formula & space group & functional & remark & result \\
\hline
Pd₆Sn₂Se & P6̄2m & r2SCAN & - & second-order elastic constant C11 203 GPa; second-order elastic constant C12 143 GPa; second-order elastic constant C13 118 GPa; second-order elastic constant C33 142 GPa; second-order elastic constant C44 44.8 GPa \\
BaZrN₂ & P4/nmm & r2SCAN & - & second-order elastic constant C11 162 GPa; second-order elastic constant C12 118 GPa; second-order elastic constant C13 72.9 GPa; second-order elastic constant C33 137 GPa; second-order elastic constant C44 36.1 GPa; second-order elastic constant C66 102 GPa \\
Sr₈ZnAl₂ & C2/m & r2SCAN & - & second-order elastic constant C11 27.7 GPa; second-order elastic constant C12 13.3 GPa; second-order elastic constant C13 9.5 GPa; second-order elastic constant C22 37.9 GPa; second-order elastic constant C23 14.5 GPa; second-order elastic constant C33 30.5 GPa \\
Zn₂Mn₉O₁₃ & P1̄ & r²SCAN+U & - & second-order elastic constant C45 -5.2 GPa; second-order elastic constant C46 1.4 GPa; second-order elastic constant C56 2.1 GPa \\
V₅Se₄S₄ & C2/m & r2SCAN & - & second-order elastic constant C44 55.9 GPa; second-order elastic constant C55 50.8 GPa; second-order elastic constant C66 39.8 GPa; second-order elastic constant C15 -7.8 GPa; second-order elastic constant C25 6.9 GPa; second-order elastic constant C35 -9.0 GPa \\
MgNiAl & Pnma & r2SCAN & - & second-order elastic constant C11 97.4 GPa; second-order elastic constant C12 90.5 GPa; second-order elastic constant C13 71.6 GPa; second-order elastic constant C22 119 GPa; second-order elastic constant C23 92.1 GPa; second-order elastic constant C33 151 GPa \\
Mg₇Si₂O₈(OH)₆ phase A & - & r2SCAN & - & second-order elastic constant C11 190 GPa; second-order elastic constant C12 58.3 GPa; second-order elastic constant C13 53.3 GPa; second-order elastic constant C33 242 GPa; second-order elastic constant C44 68.5 GPa \\
La4Ir3Pd & Pmm2 & r2SCAN & - & second-order elastic constant C11 126 GPa; second-order elastic constant C12 82.4 GPa; second-order elastic constant C13 62.6 GPa; second-order elastic constant C22 114 GPa; second-order elastic constant C23 85.7 GPa; second-order elastic constant C33 115 GPa \\
Ba₂IrAu & P2₁/m & r2SCAN & - & second-order elastic constant C44 16.0 GPa; second-order elastic constant C55 15.0 GPa; second-order elastic constant C66 16.7 GPa; second-order elastic constant C15 -8.6 GPa; second-order elastic constant C25 -1.7 GPa; second-order elastic constant C35 0.7 GPa \\
Ca₂SnS₄ & Pnma & r²SCAN+rVV10 & - & second-order elastic constant C11 56.4 GPa; second-order elastic constant C12 32.9 GPa; second-order elastic constant C13 31.7 GPa; second-order elastic constant C22 63.1 GPa; second-order elastic constant C23 32.9 GPa; second-order elastic constant C33 92.4 GPa \\
GeAs & R3m & r²SCAN+rVV10 & - & second-order elastic constant C11 136 GPa; second-order elastic constant C12 31.5 GPa; second-order elastic constant C13 13.8 GPa; second-order elastic constant C33 28.4 GPa; second-order elastic constant C44 13.2 GPa; second-order elastic constant C14 4.9 GPa \\
LaTaO₄ & P2/c & r2SCAN & - & second-order elastic constant C44 67.8 GPa; second-order elastic constant C55 65.8 GPa; second-order elastic constant C66 60.0 GPa; second-order elastic constant C15 17.0 GPa; second-order elastic constant C25 -12.1 GPa; second-order elastic constant C35 11.1 GPa \\
Ba₂CaIn₃Sn₄ & P4̄m2 & r2SCAN & elastically unstable & second-order elastic constant C11 45.5 GPa; second-order elastic constant C12 31.6 GPa; second-order elastic constant C13 32.0 GPa; second-order elastic constant C33 52.2 GPa; second-order elastic constant C44 -0.7 GPa; second-order elastic constant C66 15.0 GPa \\
Sr2InS4 & P-1 & r²SCAN+rVV10 & - & second-order elastic constant C11 78.1 GPa; second-order elastic constant C12 22.7 GPa; second-order elastic constant C13 24.3 GPa; second-order elastic constant C22 60.2 GPa; second-order elastic constant C23 38.3 GPa; second-order elastic constant C33 66.1 GPa \\
Pd2PtAg2Au2 & C2/m & r2SCAN & - & second-order elastic constant C44 57.0 GPa; second-order elastic constant C55 39.4 GPa; second-order elastic constant C66 63.1 GPa; second-order elastic constant C15 -21.5 GPa; second-order elastic constant C25 1.4 GPa; second-order elastic constant C35 23.2 GPa \\
C₁₀H₇NS & P1̄ & r²SCAN+rVV10 & - & second-order elastic constant C45 -3.8 GPa; second-order elastic constant C46 -1.2 GPa; second-order elastic constant C56 2.2 GPa \\
Ag₂ZnNiF₆ & P1̄ & r²SCAN+U & - & second-order elastic constant C44 28.2 GPa; second-order elastic constant C55 28.3 GPa; second-order elastic constant C66 31.7 GPa; second-order elastic constant C14 -3.3 GPa; second-order elastic constant C15 6.7 GPa; second-order elastic constant C16 8.1 GPa \\
LaAgP₂Se₆ & P3̄1c & r²SCAN+rVV10 & - & second-order elastic constant C11 51.8 GPa; second-order elastic constant C12 27.7 GPa; second-order elastic constant C13 10.3 GPa; second-order elastic constant C33 26.8 GPa; second-order elastic constant C44 6.2 GPa; second-order elastic constant C15 -3.2 GPa \\
Sr₂RhIrAl₄ & Amm2 & r2SCAN & - & second-order elastic constant C11 127 GPa; second-order elastic constant C12 57.9 GPa; second-order elastic constant C13 33.3 GPa; second-order elastic constant C22 155 GPa; second-order elastic constant C23 18.4 GPa; second-order elastic constant C33 88.9 GPa \\
Ca2Au2Al3 & C2/m & r2SCAN & - & second-order elastic constant C44 59.0 GPa; second-order elastic constant C55 31.3 GPa; second-order elastic constant C66 36.6 GPa; second-order elastic constant C15 12.3 GPa; second-order elastic constant C25 -2.0 GPa; second-order elastic constant C35 16.3 GPa \\
ScHf₃Pd₄ & Pm & r2SCAN & - & second-order elastic constant C46 2.6 GPa \\
Ag2CuTaTe4 & P-42m & r²SCAN+rVV10 & - & second-order elastic constant C11 49.3 GPa; second-order elastic constant C12 13.5 GPa; second-order elastic constant C13 16.0 GPa; second-order elastic constant C33 53.0 GPa; second-order elastic constant C44 14.2 GPa; second-order elastic constant C66 9.0 GPa \\
Mg2CoCr3S8 & R-3m & r2SCAN & - & second-order elastic constant C11 149 GPa; second-order elastic constant C12 68.3 GPa; second-order elastic constant C13 56.6 GPa; second-order elastic constant C33 160 GPa; second-order elastic constant C44 32.7 GPa; second-order elastic constant C14 12.2 GPa \\
MgAg₄Ga₃ & C2/m & r2SCAN & - & second-order elastic constant C44 14.3 GPa; second-order elastic constant C55 23.3 GPa; second-order elastic constant C66 18.6 GPa; second-order elastic constant C15 9.8 GPa; second-order elastic constant C25 -11.1 GPa; second-order elastic constant C35 2.3 GPa \\
Cs2Mn(SeO4)2·6H2O & P21/c & r²SCAN+U & - & second-order elastic constant C11 34.7 GPa; second-order elastic constant C12 17.3 GPa; second-order elastic constant C13 20.3 GPa; second-order elastic constant C22 38.0 GPa; second-order elastic constant C23 14.3 GPa; second-order elastic constant C33 36.8 GPa \\
C8H14O4 & P1 & r²SCAN+rVV10 & - & second-order elastic constant C45 0.4 GPa; second-order elastic constant C46 0.1 GPa; second-order elastic constant C56 1.8 GPa \\
Ta₂VPt & Ama2 & r2SCAN & - & second-order elastic constant C44 161 GPa; second-order elastic constant C55 86.0 GPa; second-order elastic constant C66 86.2 GPa \\
Mg5In2Sn2 & C2/m & r2SCAN & - & second-order elastic constant C11 71.4 GPa; second-order elastic constant C12 29.5 GPa; second-order elastic constant C13 38.9 GPa; second-order elastic constant C22 74.4 GPa; second-order elastic constant C23 30.2 GPa; second-order elastic constant C33 67.4 GPa \\
Sr₂AgN & Cmcm & r2SCAN & - & second-order elastic constant C11 80.5 GPa; second-order elastic constant C12 23.2 GPa; second-order elastic constant C13 25.2 GPa; second-order elastic constant C22 71.5 GPa; second-order elastic constant C23 28.6 GPa; second-order elastic constant C33 90.0 GPa \\
ScZr₂Zn & I4/mmm & r2SCAN & - & second-order elastic constant C11 143 GPa; second-order elastic constant C12 46.0 GPa; second-order elastic constant C13 71.3 GPa; second-order elastic constant C33 118 GPa; second-order elastic constant C44 64.0 GPa; second-order elastic constant C66 46.0 GPa \\
MgCo₂RuC & P4/mmm & r2SCAN & - & second-order elastic constant C11 321 GPa; second-order elastic constant C12 88.5 GPa; second-order elastic constant C13 92.0 GPa; second-order elastic constant C33 469 GPa; second-order elastic constant C44 61.9 GPa; second-order elastic constant C66 38.8 GPa \\
CsYP₄O₁₂ & P2₁/c & r2SCAN & - & second-order elastic constant C11 97.8 GPa; second-order elastic constant C12 38.9 GPa; second-order elastic constant C13 34.7 GPa; second-order elastic constant C22 119 GPa; second-order elastic constant C23 51.8 GPa; second-order elastic constant C33 130 GPa \\